We ran PBE0@PBE on AlB3N4 (Pmm2) (at 1 GPa) and found that its calculated E_gap is 4.50 eV.
When LaZnPO (P4/nmm) is calculated with GW (G0W0@PBEsol), the calculated E_gap is 1.45 eV. As measured, it has a band gap of 1.5 eV (approximate).
When Mn3Fe9Co4 (Pmmm) (+1.5% [001] uniaxial strain) is calculated with DFT-PBE, the calculated E_gap is 0.00 eV.
We ran B3LYP on GaAlPSb (R3m) (+2% equibiaxial strain in (0001)) and found that its calculated E_gap is 1.25 eV.
We ran PBE0@PBE on a sheet of BaBi2Te4 and found that its calculated E_gap is 2.23 eV.
When Zn2SiGeN4 (Pc) (ε_biax = +2% in the (001) plane, all other strains zero) is calculated with HSE06@PBE, the calculated E_gap is 3.82 eV.
We ran HSE06@PBE on silica (SiO2) (I4_1/amd) (at a pressure of 1.5 GPa) and found that its calculated E_gap is 7.95 eV. In experiments on SiO2 (phase not stated) at ambient pressure, the band gap is 9.0 eV (indirect).
When SnGe2O6 (C2) (ε_biax = +2% in the (010) plane, all other strains zero) is calculated with PBE0@PBE, the calculated E_gap is 5.08 eV.
We ran mBJ on HfZrO4 (P21/c) and found that its calculated E_gap is 4.90 eV.
When HfSiC2 (P3m1) is calculated with DFT-PBEsol, the calculated E_gap is 0.73 eV.
We ran HSE06+D3(BJ) on Zn3S2Se (I-4m2) and found that its calculated E_gap is 3.06 eV.
When strontium aluminum tantalate (Sr2AlTaO6) (C2/m) is calculated with DFT-PBEsol, the calculated E_gap is 3.59 eV.